{"formula": "AlBiS2", "sg": "P2/c", "case": "(001) surface, 11.8 Å film", "xc": "r2SCAN", "average nearest-neighbor distance ⟨dNN⟩ [Å]": 2.433, "film thickness t from the outermost nuclear positions [Å]": 10.35, "separation of the closest pair of atoms [Å]": 2.292}
{"formula": "rhombohedral Ni₆Ta₇ (101̄1)", "sg": "R3̄m", "case": "8.3 Å film", "xc": "r2SCAN", "average nearest-neighbor distance ⟨dNN⟩ [Å]": 2.510, "film thickness t from the outermost nuclear positions [Å]": 7.591, "separation of the closest pair of atoms [Å]": 2.332}
{"formula": "orthorhombic PtZrGe (010)", "sg": "Pnma", "case": "4.0 Å film", "xc": "r2SCAN", "average nearest-neighbor distance ⟨dNN⟩ [Å]": 2.603, "film thickness t from the outermost nuclear positions [Å]": 2.745, "separation of the closest pair of atoms [Å]": 2.559}
{"formula": "Ti6MoCu", "sg": "I4/mmm", "case": "(100) surface, 4.3 Å film", "xc": "r2SCAN", "average nearest-neighbor distance ⟨dNN⟩ [Å]": 2.537, "film thickness t from the outermost nuclear positions [Å]": 2.034, "separation of the closest pair of atoms [Å]": 2.495}